Relaxed structures from a DFT study of these cases:
- a Si dangling bond (backed by three O) with As in place of the Si near the interface of SiO2 on Si(110)
- a Si dangling bond (backed by three O) near the interface of SiO2 on Si(110)

They can include metastable forms and reference structures, such as a clean host or a free molecule. Learned potentials proposed many of the starting structures, and made any amorphous part.

A periodic cell (AsH5O73Si151, charge -2), relaxed in r2SCAN:
230
Lattice="10.8886 0 0 0 11.5491 0 -0.1241 0.8352 31.0585" pbc="T T T"
Si 1.464 0.278 0.623
Si 7.893 2.112 0.639
Si 1.502 4.07 0.551
Si 2.844 6.019 0.686
Si 7.931 6.028 0.663
Si 1.403 7.862 0.699
Si 2.691 9.829 0.725
Si 6.599 0.157 0.836
Si 2.874 2.158 0.774
Si 8.05 9.877 0.825
Si 6.635 4.084 0.863
Si 6.667 7.989 0.884
Si 9.471 2.153 2.44
Si 0.004 4.066 2.447
Si 10.87 0.249 2.505
Si 9.489 5.988 2.466
Si 10.85 7.907 2.573
Si 9.512 9.861 2.639
Si 4.041 5.993 2.704
Si 3.963 9.835 2.708
Si 5.32 0.197 2.771
Si 4.018 2.152 2.795
Si 5.364 4.065 2.797
Si 5.354 7.944 2.794
Si 1.269 0.236 4.513
Si 8.158 2.151 4.461
Si 1.266 4.081 4.482
Si 8.158 5.995 4.473
Si 1.274 7.917 4.543
Si 6.794 0.228 4.584
Si 2.611 2.157 4.632
Si 6.809 4.077 4.606
Si 2.629 5.996 4.57
Si 6.804 7.928 4.614
Si 2.608 9.849 4.597
Si 8.154 9.854 4.574
Si 9.485 2.168 6.421
Si 10.835 4.092 6.435
Si 9.481 6.019 6.432
Si 5.411 0.248 6.492
Si 10.838 0.241 6.466
Si 4.046 2.182 6.498
Si 5.418 4.097 6.504
Si 4.047 6.023 6.464
Si 5.411 7.942 6.511
Si 10.839 7.932 6.485
Si 4.044 9.876 6.478
Si 9.493 9.868 6.5
Si 1.336 4.12 8.349
Si 1.344 0.267 8.373
Si 6.774 0.268 8.403
Si 2.694 2.191 8.414
Si 8.13 2.188 8.36
Si 6.777 4.118 8.41
Si 2.7 6.036 8.394
Si 8.127 6.04 8.369
Si 1.346 7.967 8.389
Si 6.773 7.971 8.426
Si 2.704 9.888 8.416
Si 8.131 9.888 8.417
Si -0.008 0.282 10.305
Si 5.428 0.282 10.33
Si 4.069 2.212 10.322
Si 9.521 2.21 10.265
Si -0.019 4.136 10.278
Si 5.426 4.131 10.332
Si 4.075 6.064 10.306
Si 9.518 6.07 10.272
Si -0.004 7.983 10.322
Si 4.075 9.91 10.334
Si 9.529 9.911 10.307
Si 5.431 7.984 10.358
Si 2.706 2.23 12.234
Si 8.167 2.224 12.194
Si 1.356 4.168 12.194
Si 6.814 4.161 12.227
Si 2.724 6.082 12.228
Si 8.17 6.084 12.204
Si 1.362 8.01 12.246
Si 8.183 9.925 12.235
Si 6.815 11.847 12.226
Si 1.359 11.851 12.229
Si 6.812 8.02 12.268
Si 2.723 9.927 12.269
Si 4.111 2.238 14.118
Si 9.562 2.243 14.088
Si 0.011 4.174 14.12
Si 5.45 4.167 14.146
Si 4.124 6.124 14.123
Si 9.539 6.111 14.112
Si 5.457 11.873 14.149
Si 0.013 8.024 14.185
Si 5.454 8.047 14.207
Si 9.537 9.944 14.166
Si 4.078 9.959 14.216
Si 0.016 11.864 14.164
Si 1.504 4.166 15.946
Si 8.256 2.257 16.023
Si 6.835 4.155 16.043
Si 2.759 6.126 16.023
Si 8.122 6.112 15.987
Si 2.815 2.222 16.063
Si 1.344 8.03 16.146
Si 8.123 9.965 16.055
Si 1.366 11.907 16.101
Si 6.824 11.913 16.058
Si 6.751 8.049 16.186
Si 2.716 9.957 16.171
Si 0.216 4.243 17.844
Si 9.544 5.989 17.809
Si 9.677 2.384 17.92
Si 4.165 2.241 18.004
Si 5.504 4.165 17.991
Si 4.072 6.033 17.956
Si 10.724 8.016 17.995
Si 9.459 10.017 17.957
Si 5.496 11.848 18.002
Si -0.006 11.876 18.037
Si 5.325 7.988 18.144
Si 4.031 10.025 18.155
O 8.642 2.81 19.148
H 3.268 2.26 19.202
O 8.655 5.564 19.153
O 1.036 4.386 19.295
O 3.159 5.969 19.335
O 6.413 4.193 19.385
O 8.569 10.132 19.361
O 0.898 11.67 19.411
O 6.455 11.751 19.352
O 6.125 7.699 19.591
O 3.166 10.328 19.554
Si 7.996 4.189 19.705
Si 1.944 5.374 20.203
Si 0.318 7.964 20.273
Si 1.797 10.702 20.348
Si 7.456 10.872 20.256
O 1.087 6.616 20.787
O 1.082 9.314 20.76
H 9.886 7.968 20.938
Si 6.136 8.206 21.113
O 6.689 9.727 21.115
O 8.286 4.157 21.278
O 8.103 11.897 21.334
O 2.513 4.547 21.468
O 1.983 11.487 21.747
O 4.654 8.233 21.791
O 7.003 7.222 22.096
O 3.103 2.13 22.4
O 4.961 4 22.382
Si 3.361 3.72 22.532
Si 8.735 4.607 22.736
Si 7.704 0.836 22.817
O 6.605 2.013 22.822
O 9.203 6.165 22.829
Si 2.096 0.994 22.954
O 9.973 3.72 23.252
Si 8.113 7.279 23.29
O 0.714 1.692 23.442
Si 6.086 3.423 23.407
Si 4.463 8.344 23.394
O 8.436 8.871 23.471
O 9.032 1.281 23.598
O 7.38 4.374 23.622
O 7.024 11.174 23.619
O 3.223 9.292 23.764
Si 10.218 2.295 23.982
O 4.125 6.87 24.003
O 5.836 8.924 24.046
O 2.936 4.085 24.066
Si 7.244 9.709 24.228
O 2.694 11.786 24.264
H 0.374 9.214 24.608
O 0.792 10.078 24.59
O 5.333 3.277 24.849
Si 2.39 10.268 24.754
O 7.825 6.851 24.85
Si 3.883 3.809 25.361
Si 3.618 6.711 25.54
O 10.132 2.536 25.59
O 2.011 6.965 25.637
O 7.62 9.905 25.793
O 10.287 7.139 25.925
O 9.057 4.869 26.131
O 4.005 5.245 26.112
Si 8.801 6.467 26.092
O 3.226 2.689 26.308
O 2.845 10.006 26.29
O 4.387 7.865 26.356
Si 0.81 7.007 26.721
As 6.787 11.215 26.704
Si 9.446 3.428 26.757
O 5.287 10.356 26.906
Si 4.093 9.301 27.055
O 8.108 2.77 27.405
O 8.124 7.011 27.447
O 1.333 1.276 27.576
O 0.89 5.7 27.639
Si 2.617 2.244 27.732
O 1.017 8.256 27.706
O 10.446 3.569 28.023
O 7.418 10.778 28.294
O 9.822 11.966 28.344
O 2.15 3.583 28.517
O 9.673 9.369 28.492
O 3.718 1.437 28.603
Si 0.78 4.436 28.622
O 3.886 8.917 28.612
O 7.328 4.917 28.683
O 5.9 2.781 28.838
Si 7.417 3.32 28.777
Si 7.384 6.516 28.794
Si 0.502 12.081 28.751
O 5.876 7.109 28.858
Si 0.345 9.137 28.868
O 1.089 10.577 28.905
Si 8.902 10.736 28.904
Si 4.74 7.978 29.634
Si 4.774 2.003 29.697
O 8.268 2.883 30.091
O 8.261 6.926 30.1
O 0.631 1.286 30.175
O 0.542 4.862 30.156
O 0.454 8.47 30.326
O 3.708 6.994 30.403
O 5.499 0.834 30.539
O 8.848 10.81 30.509
H 3.497 10.655 30.631
O 3.968 2.98 30.695
O 5.502 8.956 30.658
H 5.561 4.985 30.778

A periodic cell (AsH5O73Si151), relaxed in r2SCAN:
230
Lattice="10.8886 0 0 0 11.5491 0 -0.1241 0.8352 31.0585" pbc="T T T"
Si 1.53 4.108 0.519
Si 1.493 0.317 0.592
Si 7.928 2.156 0.615
Si 7.967 6.076 0.635
Si 2.903 2.202 0.746
Si 2.875 6.06 0.659
Si 1.436 7.903 0.674
Si 2.724 9.872 0.693
Si 6.635 0.202 0.823
Si 6.674 4.131 0.84
Si 8.08 9.92 0.799
Si 6.699 8.032 0.858
Si 9.508 2.201 2.42
Si 0.038 4.117 2.424
Si 9.525 6.039 2.445
Si 0.018 0.3 2.483
Si -0.003 7.959 2.552
Si 9.548 9.911 2.615
Si 4.075 6.041 2.682
Si 3.996 9.884 2.681
Si 5.351 0.248 2.753
Si 4.05 2.203 2.772
Si 5.4 4.115 2.772
Si 5.387 7.993 2.77
Si 8.189 2.196 4.439
Si 8.19 6.04 4.45
Si 1.298 0.281 4.497
Si 1.292 4.125 4.465
Si 2.659 6.043 4.544
Si 1.303 7.963 4.528
Si 8.184 9.9 4.549
Si 6.82 0.271 4.568
Si 2.642 2.204 4.608
Si 6.836 4.119 4.588
Si 6.832 7.97 4.593
Si 2.641 9.897 4.571
Si 10.858 0.274 6.446
Si 9.502 2.195 6.409
Si 10.853 4.125 6.417
Si 4.061 6.041 6.45
Si 9.499 6.048 6.421
Si 5.428 0.276 6.472
Si 4.06 2.202 6.485
Si 5.436 4.121 6.482
Si 5.428 7.969 6.485
Si 10.858 7.967 6.467
Si 4.059 9.897 6.462
Si 9.509 9.896 6.484
Si 8.139 2.197 8.345
Si 1.339 4.122 8.348
Si 1.346 0.272 8.37
Si 6.776 0.272 8.398
Si 2.704 2.2 8.401
Si 6.779 4.122 8.405
Si 2.708 6.044 8.378
Si 8.135 6.05 8.354
Si 1.348 7.968 8.384
Si 6.772 7.971 8.416
Si 2.709 9.895 8.398
Si 8.135 9.895 8.396
Si 4.057 2.197 10.325
Si 9.505 2.194 10.269
Si -0.026 4.125 10.274
Si 5.419 4.122 10.326
Si 4.06 6.047 10.309
Si 9.503 6.052 10.275
Si -0.014 7.971 10.313
Si 5.421 7.973 10.346
Si 4.058 9.894 10.336
Si 9.511 9.892 10.307
Si -0.02 11.818 10.296
Si 5.418 11.82 10.321
Si 2.681 2.195 12.234
Si 8.143 2.192 12.196
Si 1.331 4.129 12.205
Si 6.788 4.123 12.239
Si 2.699 6.05 12.227
Si 8.148 6.052 12.205
Si 8.159 9.893 12.235
Si 1.331 11.812 12.234
Si 6.789 11.808 12.232
Si 1.336 7.974 12.257
Si 6.786 7.981 12.273
Si 2.7 9.896 12.268
Si 4.07 2.179 14.129
Si 9.521 2.189 14.099
Si -0.025 4.12 14.129
Si 4.083 6.065 14.135
Si 9.501 6.056 14.126
Si 5.421 11.818 14.149
Si 5.413 4.11 14.155
Si -0.019 7.972 14.195
Si 5.418 7.99 14.209
Si 4.039 9.9 14.222
Si 9.499 9.887 14.173
Si -0.021 11.812 14.165
Si 8.211 2.196 16.032
Si 1.458 4.102 15.963
Si 8.075 6.047 15.995
Si 2.716 6.062 16.034
Si 2.771 2.16 16.072
Si 6.784 4.09 16.063
Si 8.08 9.902 16.059
Si 1.324 11.843 16.109
Si 6.784 11.851 16.062
Si 1.3 7.964 16.164
Si 6.707 7.984 16.192
Si 2.672 9.894 16.178
Si 9.501 5.934 17.82
Si 9.633 2.325 17.936
Si 0.174 4.188 17.867
Si 4.118 2.176 18.018
Si 5.453 4.105 18.019
Si 4.029 5.981 17.974
Si 10.681 7.958 18.017
Si 9.417 9.958 17.965
Si -0.048 11.817 18.046
Si 5.459 11.793 18.008
Si 5.288 7.933 18.159
Si 3.994 9.969 18.165
O 8.586 2.755 19.143
O 8.59 5.509 19.139
H 3.212 2.182 19.207
O 1 4.331 19.305
O 3.091 5.944 19.326
O 6.431 11.706 19.338
O 6.366 4.129 19.403
O 8.535 10.087 19.361
O 0.862 11.604 19.404
O 6.103 7.662 19.586
O 3.132 10.28 19.551
Si 7.952 4.134 19.72
Si 1.902 5.327 20.22
Si 0.28 7.92 20.305
Si 7.43 10.84 20.263
Si 1.77 10.659 20.361
O 1.03 6.559 20.8
O 1.062 9.265 20.767
H 9.844 7.946 20.952
Si 6.114 8.172 21.116
O 6.656 9.697 21.108
O 8.284 4.116 21.277
O 8.084 11.877 21.317
O 2.504 4.509 21.464
O 1.967 11.466 21.736
O 4.629 8.198 21.778
O 6.991 7.193 22.085
O 3.11 2.103 22.387
O 4.96 3.985 22.372
Si 3.364 3.693 22.534
Si 8.737 4.593 22.732
Si 7.704 0.827 22.807
O 6.609 2.008 22.807
O 9.199 6.153 22.799
Si 2.096 0.976 22.947
O 9.98 3.713 23.242
Si 8.111 7.265 23.272
O 0.719 1.685 23.426
Si 6.09 3.414 23.399
Si 4.451 8.328 23.385
O 8.426 8.86 23.438
O 9.04 1.272 23.572
O 7.382 4.369 23.615
O 7.025 11.165 23.607
O 3.209 9.272 23.749
Si 10.223 2.285 23.969
O 4.135 6.856 24.002
O 5.829 8.918 24.017
O 2.941 4.065 24.064
Si 7.239 9.695 24.207
O 2.692 11.766 24.252
H 0.357 9.206 24.622
O 0.783 10.066 24.588
Si 2.381 10.25 24.744
O 5.344 3.271 24.843
O 7.841 6.846 24.836
Si 3.897 3.806 25.357
Si 3.638 6.71 25.543
O 10.138 2.528 25.577
O 2.034 6.978 25.64
O 7.615 9.886 25.774
O 10.31 7.158 25.906
O 9.091 4.881 26.118
O 4.016 5.241 26.111
Si 8.829 6.478 26.071
O 3.25 2.688 26.312
O 2.848 9.993 26.278
O 4.414 7.866 26.354
Si 9.469 3.436 26.739
Si 0.827 7.022 26.712
As 6.801 11.216 26.669
O 5.289 10.381 26.882
Si 4.109 9.309 27.033
O 8.123 2.793 27.391
O 8.158 7.028 27.429
O 1.355 1.287 27.571
O 0.898 5.712 27.628
Si 2.635 2.257 27.731
O 1.028 8.264 27.711
O 10.464 3.571 28.012
O 7.428 10.792 28.272
O 9.836 11.986 28.324
O 2.165 3.595 28.522
O 9.683 9.386 28.487
O 3.731 1.457 28.62
Si 0.794 4.447 28.604
O 3.911 8.943 28.6
O 7.359 4.946 28.694
Si 0.513 12.099 28.737
O 5.924 2.813 28.83
Si 7.442 3.349 28.757
Si 7.421 6.546 28.775
O 5.917 7.145 28.858
Si 0.355 9.155 28.858
O 1.098 10.596 28.913
Si 8.912 10.758 28.875
Si 4.774 8.014 29.613
Si 4.8 2.038 29.685
O 8.294 2.908 30.077
O 0.557 4.886 30.143
O 8.301 6.965 30.085
O 0.638 1.311 30.165
O 0.463 8.5 30.328
O 3.75 7.026 30.396
O 5.526 0.878 30.543
O 8.866 10.85 30.486
O 5.523 8.997 30.65
H 3.537 10.697 30.607
O 4.01 3.026 30.692
H 5.589 5.033 30.768

A periodic cell (AsH5O73Si151), relaxed in HSE06:
230
Lattice="10.8886 0 0 0 11.5491 0 -0.1241 0.8352 31.0585" pbc="T T T"
Si 1.529 4.105 0.541
Si 1.5 0.316 0.63
Si 7.928 2.164 0.65
Si 2.873 6.059 0.68
Si 7.962 6.082 0.655
Si 1.438 7.904 0.697
Si 2.726 9.872 0.732
Si 2.906 2.204 0.779
Si 8.066 9.928 0.817
Si 6.628 0.214 0.852
Si 6.675 4.136 0.871
Si 6.69 8.035 0.877
Si 9.508 2.204 2.449
Si 0.034 4.12 2.441
Si 0.015 0.301 2.508
Si 9.522 6.042 2.463
Si -0.007 7.961 2.568
Si 9.544 9.913 2.627
Si 4.074 6.043 2.703
Si 3.997 9.886 2.713
Si 5.348 0.252 2.781
Si 4.054 2.208 2.799
Si 5.401 4.121 2.799
Si 5.383 7.995 2.79
Si 1.297 0.284 4.516
Si 8.188 2.199 4.46
Si 1.29 4.129 4.479
Si 8.19 6.043 4.465
Si 1.3 7.966 4.541
Si 6.822 0.273 4.587
Si 2.638 2.208 4.624
Si 6.838 4.123 4.609
Si 2.656 6.046 4.559
Si 6.833 7.972 4.608
Si 2.637 9.899 4.593
Si 8.183 9.902 4.561
Si 9.502 2.198 6.423
Si 10.851 4.128 6.427
Si 9.499 6.051 6.431
Si 5.426 0.278 6.484
Si 10.856 0.276 6.459
Si 4.06 2.204 6.495
Si 5.433 4.125 6.495
Si 4.06 6.044 6.46
Si 5.427 7.971 6.496
Si 10.856 7.969 6.477
Si 4.059 9.899 6.477
Si 9.509 9.898 6.493
Si 1.347 0.274 8.376
Si 6.776 0.275 8.405
Si 2.702 2.202 8.406
Si 8.137 2.2 8.353
Si 1.34 4.125 8.353
Si 6.779 4.125 8.411
Si 2.707 6.047 8.384
Si 8.133 6.052 8.359
Si 1.349 7.971 8.389
Si 6.772 7.973 8.422
Si 2.708 9.898 8.406
Si 8.133 9.897 8.4
Si 4.057 2.199 10.325
Si 9.506 2.197 10.27
Si -0.027 4.128 10.274
Si 5.418 4.125 10.327
Si 4.061 6.05 10.311
Si 9.504 6.054 10.274
Si -0.015 7.973 10.313
Si 5.421 7.975 10.349
Si 4.06 9.897 10.339
Si 9.511 9.894 10.307
Si -0.022 11.82 10.296
Si 5.417 11.822 10.323
Si 2.679 2.197 12.227
Si 8.142 2.195 12.191
Si 1.332 4.132 12.2
Si 6.79 4.126 12.233
Si 2.698 6.053 12.224
Si 8.148 6.055 12.199
Si 8.159 9.895 12.231
Si 1.331 11.814 12.228
Si 6.791 11.81 12.229
Si 1.337 7.977 12.251
Si 6.788 7.983 12.272
Si 2.7 9.899 12.266
Si 4.072 2.182 14.114
Si 9.524 2.191 14.088
Si -0.025 4.124 14.12
Si 5.41 4.113 14.141
Si 4.084 6.069 14.127
Si 9.503 6.06 14.114
Si 5.42 11.821 14.14
Si -0.018 7.975 14.184
Si 5.419 7.994 14.203
Si 4.04 9.902 14.215
Si 9.5 9.889 14.165
Si -0.022 11.813 14.155
Si 1.464 4.105 15.946
Si 8.213 2.199 16.016
Si 6.79 4.092 16.037
Si 2.717 6.066 16.023
Si 8.073 6.052 15.975
Si 8.077 9.904 16.046
Si 6.786 11.853 16.048
Si 2.774 2.162 16.053
Si 1.328 11.847 16.09
Si 1.299 7.966 16.151
Si 6.705 7.987 16.187
Si 2.67 9.896 16.164
Si 0.179 4.194 17.846
Si 9.502 5.935 17.793
Si 9.64 2.331 17.912
Si 9.416 9.968 17.95
Si 4.127 2.178 17.992
Si 5.464 4.103 17.989
Si 4.036 5.974 17.958
Si 10.672 7.963 17.995
Si -0.044 11.823 18.022
Si 5.46 11.792 17.991
Si 5.279 7.935 18.154
Si 3.987 9.975 18.15
O 8.605 2.758 19.125
O 8.593 5.505 19.108
H 3.225 2.193 19.18
O 0.998 4.338 19.283
O 3.11 5.909 19.312
O 8.543 10.111 19.346
O 6.423 11.698 19.323
O 6.379 4.119 19.366
O 0.862 11.616 19.38
O 3.127 10.299 19.531
O 6.082 7.669 19.586
Si 7.96 4.132 19.693
Si 1.906 5.323 20.201
Si 0.286 7.923 20.276
Si 1.762 10.669 20.338
Si 7.429 10.846 20.25
O 1.058 9.273 20.726
O 1.051 6.571 20.762
H 9.858 7.937 20.938
Si 6.114 8.177 21.115
O 6.668 9.694 21.09
O 8.284 4.124 21.25
O 8.067 11.884 21.31
O 2.482 4.511 21.459
O 1.935 11.465 21.722
O 4.637 8.212 21.789
O 6.991 7.202 22.084
O 3.058 2.102 22.369
O 4.93 3.957 22.357
Si 3.334 3.683 22.524
Si 8.713 4.589 22.713
Si 7.684 0.818 22.803
O 6.591 1.997 22.808
O 9.182 6.144 22.794
Si 2.057 0.971 22.936
O 9.94 3.698 23.238
Si 8.105 7.26 23.277
O 0.681 1.672 23.424
Si 6.065 3.405 23.383
Si 4.457 8.334 23.393
O 8.426 8.851 23.445
O 9.011 1.259 23.582
O 7.347 4.373 23.576
O 7.007 11.149 23.59
O 3.23 9.295 23.755
Si 10.19 2.278 23.972
O 4.109 6.87 24.006
O 5.839 8.899 24.031
O 2.926 4.052 24.056
Si 7.242 9.691 24.207
O 2.667 11.773 24.239
H 0.392 9.178 24.625
O 0.799 10.044 24.606
Si 2.392 10.259 24.749
O 5.329 3.272 24.829
O 7.849 6.84 24.842
Si 3.884 3.804 25.347
Si 3.618 6.711 25.544
O 10.109 2.53 25.578
O 2.017 6.973 25.658
O 7.623 9.907 25.765
O 10.302 7.146 25.938
O 9.071 4.877 26.135
O 4.003 5.239 26.093
Si 8.819 6.473 26.089
O 3.246 2.692 26.314
O 2.877 10.014 26.278
O 4.395 7.857 26.364
Si 0.82 7.03 26.738
As 6.799 11.214 26.667
Si 9.465 3.439 26.752
O 5.319 10.342 26.914
Si 4.116 9.302 27.044
O 8.135 2.798 27.434
O 8.141 7.024 27.441
O 1.375 1.292 27.607
Si 2.648 2.271 27.742
O 0.903 5.742 27.678
O 1.02 8.285 27.717
O 10.483 3.586 28.003
O 7.459 10.822 28.255
O 9.861 11.996 28.362
O 2.176 3.612 28.52
O 9.693 9.402 28.524
O 3.755 1.487 28.626
Si 0.803 4.455 28.619
O 3.913 8.932 28.61
O 7.369 4.951 28.727
Si 7.456 3.358 28.797
Si 7.417 6.549 28.797
Si 0.536 12.102 28.771
O 5.94 2.829 28.877
O 5.911 7.137 28.881
Si 0.364 9.167 28.879
O 1.114 10.6 28.942
Si 8.922 10.776 28.893
Si 4.77 8.01 29.631
Si 4.805 2.056 29.712
O 8.304 2.926 30.119
O 8.29 6.972 30.107
O 0.662 1.307 30.2
O 0.568 4.865 30.164
O 0.482 8.506 30.345
O 3.745 7.03 30.42
O 8.835 10.864 30.499
O 5.519 0.896 30.576
H 3.542 10.7 30.648
O 4 3.033 30.716
O 5.52 8.989 30.667
H 5.588 5.032 30.801
